- TaS5 (space group P21/m): r2SCAN+rVV10 heat of formation -0.54 eV atom⁻¹
- ordered ZrTe0.5S1.5 (space group C2/m, no. 12): r2SCAN+rVV10 Zr a-axis RMS displacement at 298 K 0.119 Å, root mean square displacement (RMSD) of Zr along the crystallographic b axis at 298 K 0.082 Å, square root of the c-axis mean-square displacement (MSD) of Zr at 298 K 0.085 Å, Te a-axis RMS displacement at 298 K 0.099 Å, root mean square displacement (RMSD) of Te along the crystallographic b axis at 298 K 0.093 Å, square root of the c-axis mean-square displacement (MSD) of Te at 298 K 0.100 Å
- Ba7Fe(BO3)6 (space group R-3, no. 148): r2SCAN+U volume 14.8 A^3/atom
- K2Ag4S3 (space group C2/m, no. 12): r2SCAN+SOC (remark: The undoped crystal's own electrons and holes change the coefficient by 10 μV/K or more up to 10¹⁹ per cm³ at 600 K and up to 10¹⁹ at 900 K, and the second set's often at heavier doping and lower temperature too. Those values hang on the gap, and on giving electrons and holes the same relaxation time. r2SCAN usually makes a gap too narrow. HSE06 gives these bands a gap of 0.88 eV) σ_3/τ (undoped, 300 K) 0.00047 ×10¹⁸ per Ω m s, σ_3/τ (undoped, 600 K) 0.044 ×10¹⁸ per Ω m s, σ_3/τ (undoped, 900 K) 0.23 ×10¹⁸ per Ω m s
- MgCr5S8 (space group I-4m2, no. 119): r2SCAN+U and HSE06 highest LO frequency of the IR-active modes 412 1/cm
- tetragonal zirconium oxide sulfide, at 600 K: r2SCAN meta-GGA κ_L along a 9.7 W/(m·K), lattice contribution to the b-axis thermal conductivity 9.7 W/(m·K), c-axis phonon thermal conductivity k_ph 5.0 W/(m·K)
- AgAlSeS (space group I212121, no. 24): r2SCAN meta-GGA maximum phonon frequency 468 1/cm, ω_LO,max at Γ 468 1/cm, DOS-weighted average phonon frequency ω_av 199 1/cm, first-moment Debye temperature 382 K, maximum phonon gap 60 1/cm, ZPE 37.0 meV/atom
- LiMoRuGa (space group F-43m): r2SCAN meta-GGA Li root mean square displacement (1D RMSD) at 0 K 0.077 Å, Mo root mean square displacement (1D RMSD) at 0 K 0.032 Å, Ru root mean square displacement (1D RMSD) at 0 K 0.032 Å, Ga root mean square displacement (1D RMSD) at 0 K 0.039 Å